r²SCAN run on RhCo₈ (I4/mmm), neutral missing cobalt atom (VCo) (next to 10 Co and 2 Rh), 27-atom simulation cell, Rh-rich chemical potentials finished: defect formation energy = 1.6 eV
PBEsol run on CsCaHF₂ (P4/mmm) finished: V/N = 18 A^3/atom
r²SCAN run on KVCl₆ (F4̄3m), molybdenum at the vanadium position (Mo(V)), site fraction 1/4 finished: ΔE_sub = 0.9 eV
r²SCAN run on clinopyroxene MgGeO3 (C2/c), Mo substituting for Mg (site 2 of 2), 25% Mo finished: a = 9.643 angstrom, unit cell dimension b = 8.992 angstrom, c-axis length = 5.301 angstrom, doped-site bond distance d_avg, averaged over the 6 nearest neighbours = 2.141 angstrom, relative change in volume per atom = 3.657 %
r2SCAN+D3(BJ) run on SnAsSe₃ (R3m), 2D sheet, 2L finished: average distance from each atom to its closest neighbor = 2.702 angstrom, distance between the outermost atomic planes = 16.08 angstrom, average interlayer spacing = 9.481 angstrom
PBEsol run on KYIn₂Cl₆ (R3), strontium at the yttrium position (SrY), site fraction 1/4 finished: ΔE_sub = 1.4 eV
PBEsol run on baryte (barium sulfate), neutral missing oxygen atom (VO) (site 2 of 3), supercell size: 48 atoms, reference: pure elements finished: defect formation energy = 2.9 eV
PBEsol run on Y₂Rh₂Zn (Immm) finished: density of states within about 0.2 eV of the Fermi energy = 0.531 states/eV per atom